DFT results

crystal, symmetry, method, elastic stiffness constant C46 [GPa]
HgCu₂SiSe₂S₂, "C2, no. 5", DFT (r2SCAN), -1.5